Computed values

HSE run on hafnon (HfSiO4), titanium substituting for hafnium, net spin 0 μB at charge 0 and 1 μB at charge -1 (remark: such values missed their lab check) finished: relaxation energy (charge 0, from the geometry of charge -1) = 0.95 eV, Huang Rhys factor (charge 0, from the geometry of charge -1) = 16, effective phonon energy (charge 0, along the 0/-1 configuration coordinate) = 49 meV, relaxation energy (charge -1, from the geometry of charge 0) = 0.97 eV, Huang Rhys factor (charge -1, from the geometry of charge 0) = 17, effective phonon energy (charge -1, along the 0/-1 configuration coordinate) = 49 meV
HISS run on wurtzite GaN in P63mc, defect pair of lithium substituting for gallium and scandium substituting for gallium, net spin 3 μB at charge +1 and 2 μB at charge 0 (remark: the same atoms are lower as another defect; the spin is unsure; such values missed their lab check) finished: relaxation energy (charge +1, from the geometry of charge 0) = 0.76 eV, Huang Rhys factor (charge +1, from the geometry of charge 0) = 19, effective phonon energy (charge +1, along the +1/0 configuration coordinate) = 36 meV, relaxation energy (charge 0, from the geometry of charge +1) = 0.88 eV, Huang Rhys factor (charge 0, from the geometry of charge +1) = 19, effective phonon energy (charge 0, along the +1/0 configuration coordinate) = 42 meV
DD-r²SCAN run on α-Al2O3 in R-3c, germanium substituting for aluminum, net spin 1 μB at charge 0 and 0 μB at charge -1 (remark: one charge is never the lowest (negative U); such values missed their lab check) finished: relaxation energy (charge 0, from the geometry of charge -1) = 1.78 eV, Huang Rhys factor (charge 0, from the geometry of charge -1) = 31, effective phonon energy (charge 0, along the 0/-1 configuration coordinate) = 51 meV, relaxation energy (charge -1, from the geometry of charge 0) = 1.93 eV, Huang Rhys factor (charge -1, from the geometry of charge 0) = 34, effective phonon energy (charge -1, along the 0/-1 configuration coordinate) = 50 meV
r²SCAN run on cubic GaAs, tin substituting for arsenic, net spin 1 μB at charge 0 and 0 μB at charge -1 (remark: depends on the cell's size; such values missed their lab check) finished: relaxation energy (charge 0, from the geometry of charge -1) = 0.06 eV, Huang Rhys factor (charge 0, from the geometry of charge -1) = 3.3, effective phonon energy (charge 0, along the 0/-1 configuration coordinate) = 14 meV, relaxation energy (charge -1, from the geometry of charge 0) = 0.08 eV, Huang Rhys factor (charge -1, from the geometry of charge 0) = 4.0, effective phonon energy (charge -1, along the 0/-1 configuration coordinate) = 19 meV
DD-r²SCAN run on beta-Ga2O3, iridium substituting for gallium, on the Ga site with 6 O neighbours at a mean 2.00 Å, net spin 2 μB at charge +2 and 1 μB at charge +1 (remark: such values missed their lab check) finished: relaxation energy (charge +2, from the geometry of charge +1) = 0.81 eV, Huang Rhys factor (charge +2, from the geometry of charge +1) = 15, effective phonon energy (charge +2, along the +2/+1 configuration coordinate) = 47 meV, relaxation energy (charge +1, from the geometry of charge +2) = 0.83 eV, Huang Rhys factor (charge +1, from the geometry of charge +2) = 15, effective phonon energy (charge +1, along the +2/+1 configuration coordinate) = 48 meV
HISS run on sinoite (Si2N2O), bismuth substituting for silicon, net spin 0 μB at charge -1 and 1 μB at charge -2 (remark: it has rearranged away from the named sites; one charge is never the lowest (negative U); such values missed their lab check) finished: relaxation energy (charge -1, from the geometry of charge -2) = 1.37 eV, Huang Rhys factor (charge -1, from the geometry of charge -2) = 62, effective phonon energy (charge -1, along the -1/-2 configuration coordinate) = 19 meV, relaxation energy (charge -2, from the geometry of charge -1) = 1.36 eV, Huang Rhys factor (charge -2, from the geometry of charge -1) = 81, effective phonon energy (charge -2, along the -1/-2 configuration coordinate) = 14 meV
r²SCAN run on rocksalt MgO, nitrogen substituting for oxygen, net spin 2 μB at charge +1 and 1 μB at charge 0 (remark: from an extrapolated curve; such values missed their lab check) finished: relaxation energy (charge +1, from the geometry of charge 0) = 0.85 eV, Huang Rhys factor (charge +1, from the geometry of charge 0) = 13
DD-r²SCAN run on zincblende AlAs in F-43m, titanium substituting for aluminum, net spin 1 μB at charge 0 and 2 μB at charge -1 (remark: such values missed their lab check) finished: relaxation energy (charge 0, from the geometry of charge -1) = 0.14 eV, Huang Rhys factor (charge 0, from the geometry of charge -1) = 5.1, effective phonon energy (charge 0, along the 0/-1 configuration coordinate) = 25 meV, relaxation energy (charge -1, from the geometry of charge 0) = 0.14 eV, Huang Rhys factor (charge -1, from the geometry of charge 0) = 5.0, effective phonon energy (charge -1, along the 0/-1 configuration coordinate) = 25 meV
HSE run on m-HfO2, defect pair of yttrium substituting for hafnium and a vacant oxygen site, on the O site with 3 Hf neighbours at a mean 2.08 Å, net spin 1 μB at charge 0 and 0 μB at charge -1 (remark: such values missed their lab check) finished: relaxation energy (charge 0, from the geometry of charge -1) = 0.95 eV, Huang Rhys factor (charge 0, from the geometry of charge -1) = 27, effective phonon energy (charge 0, along the 0/-1 configuration coordinate) = 28 meV, relaxation energy (charge -1, from the geometry of charge 0) = 0.90 eV, Huang Rhys factor (charge -1, from the geometry of charge 0) = 26, effective phonon energy (charge -1, along the 0/-1 configuration coordinate) = 27 meV
HSE run on β-Si3N4, defect pair of hafnium substituting for silicon and the oxygen interstitial, net spin 0 μB at charge 0 and 1 μB at charge -1 (remark: a lower electronic state was found; one charge is never the lowest (negative U); such values missed their lab check) finished: relaxation energy (charge 0, from the geometry of charge -1) = 2.68 eV, relaxation energy (charge -1, from the geometry of charge 0) = 2.93 eV
DD-r²SCAN run on bixbyite In2O3 in Ia-3, nitrogen interstitial, net spin 0 μB at charge +3 and 1 μB at charge +2 (remark: such values missed their lab check) finished: relaxation energy (charge +3, from the geometry of charge +2) = 1.47 eV, Huang Rhys factor (charge +3, from the geometry of charge +2) = 47, effective phonon energy (charge +3, along the +3/+2 configuration coordinate) = 28 meV, relaxation energy (charge +2, from the geometry of charge +3) = 1.57 eV, Huang Rhys factor (charge +2, from the geometry of charge +3) = 35, effective phonon energy (charge +2, along the +3/+2 configuration coordinate) = 42 meV
HISS run on 4H-SiC, defect pair of titanium substituting for silicon and the hydrogen interstitial, on the quasi-cubic site of Si, net spin 1 μB at charge 0 and 0 μB at charge -1, in a metastable form at charge 0 (remark: one charge is never the lowest (negative U); a lower electronic state was found; such values missed their lab check) finished: relaxation energy (charge 0, from the geometry of charge -1) = 1.67 eV, relaxation energy (charge -1, from the geometry of charge 0) = 2.11 eV
HSE run on diamond cubic Si in Fd-3m, C on Si's site next to interstitial Na, net spin 1 μB at charge 0 and 0 μB at charge -1 (remark: one charge is never the lowest (negative U); the pair isn't bound at some charges; such values missed their lab check) finished: relaxation energy (charge 0, from the geometry of charge -1) = 0.20 eV, Huang Rhys factor (charge 0, from the geometry of charge -1) = 15, effective phonon energy (charge 0, along the 0/-1 configuration coordinate) = 13 meV, relaxation energy (charge -1, from the geometry of charge 0) = 0.19 eV, Huang Rhys factor (charge -1, from the geometry of charge 0) = 15, effective phonon energy (charge -1, along the 0/-1 configuration coordinate) = 13 meV
HSE run on c-BN, titanium substituting for boron, net spin 1 μB at charge 0 and 2 μB at charge -1 (remark: such values missed their lab check) finished: relaxation energy (charge 0, from the geometry of charge -1) = 0.47 eV, Huang Rhys factor (charge 0, from the geometry of charge -1) = 3.8, effective phonon energy (charge 0, along the 0/-1 configuration coordinate) = 110 meV, relaxation energy (charge -1, from the geometry of charge 0) = 0.47 eV, Huang Rhys factor (charge -1, from the geometry of charge 0) = 3.8, effective phonon energy (charge -1, along the 0/-1 configuration coordinate) = 110 meV
r²SCAN run on zinc-blende SiGe in F-43m, P on Ge's site next to a vacancy of Ge, an ordered alloy, net spin 1 μB at charge 0 and 0 μB at charge -1 (remark: the same atoms are lower as another defect; it has rearranged away from the named sites; a lower electronic state was found; such values missed their lab check) finished: relaxation energy (charge -1, from the geometry of charge 0) = 0.13 eV
r²SCAN run on InGaZnO4 in P2/m, defect pair of nitrogen substituting for oxygen and tin substituting for gallium, with its cations ordered, on the O site with 2 Ga + 2 Zn neighbours at a mean 2.03 Å, net spin 1 μB at charge +1 and 0 μB at charge 0, in a metastable form at charge 0 (remark: such values missed their lab check) finished: relaxation energy (charge +1, from the geometry of charge 0) = 0.66 eV, Huang Rhys factor (charge +1, from the geometry of charge 0) = 21, effective phonon energy (charge +1, along the +1/0 configuration coordinate) = 23 meV, relaxation energy (charge 0, from the geometry of charge +1) = 0.94 eV, Huang Rhys factor (charge 0, from the geometry of charge +1) = 27, effective phonon energy (charge 0, along the +1/0 configuration coordinate) = 29 meV
DD-r²SCAN run on C in Fd-3m, defect pair of arsenic on a lattice site and the hydrogen interstitial, net spin 0 μB at charge +2 and 1 μB at charge +1 (remark: the pair isn't bound at some charges; such values missed their lab check) finished: relaxation energy (charge +2, from the geometry of charge +1) = 0.42 eV, Huang Rhys factor (charge +2, from the geometry of charge +1) = 7.2, effective phonon energy (charge +2, along the +2/+1 configuration coordinate) = 59 meV, relaxation energy (charge +1, from the geometry of charge +2) = 1.79 eV, Huang Rhys factor (charge +1, from the geometry of charge +2) = 17, effective phonon energy (charge +1, along the +2/+1 configuration coordinate) = 104 meV
r²SCAN run on wurtzite AlN, phosphorus substituting for aluminum, net spin 1 μB at charge +1 and 0 μB at charge 0, in a metastable form at charge +1 (remark: one charge is never the lowest (negative U); such values missed their lab check) finished: relaxation energy (charge +1, from the geometry of charge 0) = 1.37 eV, Huang Rhys factor (charge +1, from the geometry of charge 0) = 30, effective phonon energy (charge +1, along the +1/0 configuration coordinate) = 41 meV, relaxation energy (charge 0, from the geometry of charge +1) = 1.68 eV, Huang Rhys factor (charge 0, from the geometry of charge +1) = 27, effective phonon energy (charge 0, along the +1/0 configuration coordinate) = 58 meV
DD-r²SCAN run on cubic Y2O3 in Ia-3, Ge on Y's site, on the Y site with 6 O neighbours at a mean 2.28 Å, net spin 1 μB at charge -2 and 0 μB at charge -3 (remark: such values missed their lab check) finished: relaxation energy (charge -2, from the geometry of charge -3) = 0.96 eV, Huang Rhys factor (charge -2, from the geometry of charge -3) = 23, effective phonon energy (charge -2, along the -2/-3 configuration coordinate) = 35 meV, relaxation energy (charge -3, from the geometry of charge -2) = 0.93 eV, Huang Rhys factor (charge -3, from the geometry of charge -2) = 23, effective phonon energy (charge -3, along the -2/-3 configuration coordinate) = 34 meV
HISS run on monoclinic ZrO2 in P21/c, Se on O's site, on the O site with 3 Zr neighbours at a mean 2.09 Å, net spin 0 μB at charge +8 and 1 μB at charge +7 (remark: it has rearranged away from the named sites; one charge is never the lowest (negative U); an unsure charge correction; such values missed their lab check) finished: relaxation energy (charge +8, from the geometry of charge +7) = 2.32 eV, relaxation energy (charge +7, from the geometry of charge +8) = 2.30 eV
HISS run on A-type La2O3, copper substituting for lanthanum, net spin 1 μB at charge +1 and 0 μB at charge 0 (remark: it has rearranged away from the named sites; the same atoms are lower as another defect; such values missed their lab check) finished: relaxation energy (charge +1, from the geometry of charge 0) = 1.13 eV, Huang Rhys factor (charge +1, from the geometry of charge 0) = 42, effective phonon energy (charge +1, along the +1/0 configuration coordinate) = 22 meV, relaxation energy (charge 0, from the geometry of charge +1) = 1.25 eV, Huang Rhys factor (charge 0, from the geometry of charge +1) = 43, effective phonon energy (charge 0, along the +1/0 configuration coordinate) = 25 meV
DD-r²SCAN run on cubic CdTe, molybdenum substituting for cadmium, net spin 2 μB at charge +2 and 3 μB at charge +1 (remark: such values missed their lab check) finished: relaxation energy (charge +2, from the geometry of charge +1) = 0.36 eV, Huang Rhys factor (charge +2, from the geometry of charge +1) = 42, effective phonon energy (charge +2, along the +2/+1 configuration coordinate) = 8 meV, relaxation energy (charge +1, from the geometry of charge +2) = 0.36 eV, Huang Rhys factor (charge +1, from the geometry of charge +2) = 39, effective phonon energy (charge +1, along the +2/+1 configuration coordinate) = 9 meV
DD-r²SCAN run on antiferrodistortive SrTiO3, palladium substituting for titanium, net spin 0 μB at charge 0 and 1 μB at charge -1 (remark: depends on the cell's size; may include a distortion of the host itself; such values missed their lab check) finished: relaxation energy (charge 0, from the geometry of charge -1) = 1.20 eV, Huang Rhys factor (charge 0, from the geometry of charge -1) = 26, effective phonon energy (charge 0, along the 0/-1 configuration coordinate) = 39 meV, relaxation energy (charge -1, from the geometry of charge 0) = 1.25 eV, Huang Rhys factor (charge -1, from the geometry of charge 0) = 27, effective phonon energy (charge -1, along the 0/-1 configuration coordinate) = 40 meV
DD-r²SCAN run on wurtzite ZnO, defect pair of gallium substituting for zinc and a vacant oxygen site, net spin 0 μB at charge +3 and 1 μB at charge +2, in a metastable form at charge +3 (remark: one charge is never the lowest (negative U); the pair isn't bound at some charges; from an extrapolated curve; such values missed their lab check) finished: relaxation energy (charge +2, from the geometry of charge +3) = 1.23 eV, Huang Rhys factor (charge +2, from the geometry of charge +3) = 53
HSE run on zinc-blende GaP in F-43m, interstitial P, net spin 0 μB at charge +1 and 1 μB at charge 0, in a metastable form at charge 0 (remark: such values missed their lab check) finished: relaxation energy (charge +1, from the geometry of charge 0) = 0.58 eV, Huang Rhys factor (charge +1, from the geometry of charge 0) = 41, effective phonon energy (charge +1, along the +1/0 configuration coordinate) = 14 meV, relaxation energy (charge 0, from the geometry of charge +1) = 0.31 eV, Huang Rhys factor (charge 0, from the geometry of charge +1) = 21, effective phonon energy (charge 0, along the +1/0 configuration coordinate) = 14 meV
HSE run on zincblende ZnSe, silver substituting for zinc, net spin 1 μB at charge 0 and 0 μB at charge -1 (remark: such values missed their lab check) finished: relaxation energy (charge 0, from the geometry of charge -1) = 0.15 eV, Huang Rhys factor (charge 0, from the geometry of charge -1) = 9.0, effective phonon energy (charge 0, along the 0/-1 configuration coordinate) = 12 meV, relaxation energy (charge -1, from the geometry of charge 0) = 0.17 eV, Huang Rhys factor (charge -1, from the geometry of charge 0) = 10, effective phonon energy (charge -1, along the 0/-1 configuration coordinate) = 14 meV
HSE run on Ge-I, defect pair of bismuth on a lattice site and sulfur on a lattice site, net spin 1 μB at charge 0 and 0 μB at charge -1 (remark: it has rearranged away from the named sites; one charge is never the lowest (negative U); from an extrapolated curve; such values missed their lab check) finished: relaxation energy (charge -1, from the geometry of charge 0) = 0.37 eV, Huang Rhys factor (charge -1, from the geometry of charge 0) = 30
HISS run on ordered Hf0.5Zr0.5O2 in Pc, gold substituting for hafnium, net spin 0 μB at charge -3 and 1 μB at charge -4 (remark: it has rearranged away from the named sites; one charge is never the lowest (negative U); such values missed their lab check) finished: relaxation energy (charge -3, from the geometry of charge -4) = 1.70 eV, Huang Rhys factor (charge -3, from the geometry of charge -4) = 72, effective phonon energy (charge -3, along the -3/-4 configuration coordinate) = 21 meV, effective phonon energy (charge -4, along the -3/-4 configuration coordinate) = 21 meV
DD-r²SCAN run on rhombohedral perovskite LaAlO3, copper substituting for aluminum, net spin 0 μB at charge +2 and 1 μB at charge +1 (remark: the spin is unsure; a lower electronic state was found; such values missed their lab check) finished: relaxation energy (charge +2, from the geometry of charge +1) = 0.77 eV, Huang Rhys factor (charge +2, from the geometry of charge +1) = 15, effective phonon energy (charge +2, along the +2/+1 configuration coordinate) = 41 meV, relaxation energy (charge +1, from the geometry of charge +2) = 0.91 eV, Huang Rhys factor (charge +1, from the geometry of charge +2) = 17, effective phonon energy (charge +1, along the +2/+1 configuration coordinate) = 45 meV
r²SCAN run on zircon (ZrSiO4), phosphorus substituting for silicon, net spin 1 μB at charge -2 and 0 μB at charge -3, in a metastable form at charge -3 (remark: one charge is never the lowest (negative U); one charge would lose its carrier to a band; such values missed their lab check) finished: relaxation energy (charge -2, from the geometry of charge -3) = 1.10 eV, Huang Rhys factor (charge -2, from the geometry of charge -3) = 26, effective phonon energy (charge -2, along the -2/-3 configuration coordinate) = 35 meV, effective phonon energy (charge -3, along the -2/-3 configuration coordinate) = 33 meV, emission width at 0 K (hole capture at charge -3) = 0.54 eV
DD-r²SCAN run on rutile TiO2 in P42/mnm, Pt on Ti's site, net spin 1 μB at charge -1 and 0 μB at charge -2 (remark: the spin is unsure; depends on the cell's size; such values missed their lab check) finished: relaxation energy (charge -1, from the geometry of charge -2) = 0.40 eV, Huang Rhys factor (charge -1, from the geometry of charge -2) = 5.9, effective phonon energy (charge -1, along the -1/-2 configuration coordinate) = 44 meV, relaxation energy (charge -2, from the geometry of charge -1) = 0.36 eV, Huang Rhys factor (charge -2, from the geometry of charge -1) = 5.3, effective phonon energy (charge -2, along the -1/-2 configuration coordinate) = 41 meV
HISS run on fluorite CaF2, sodium substituting for calcium, net spin 1 μB at charge 0 and 0 μB at charge -1 (remark: from an extrapolated curve; such values missed their lab check) finished: relaxation energy (charge 0, from the geometry of charge -1) = 2.26 eV, Huang Rhys factor (charge 0, from the geometry of charge -1) = 46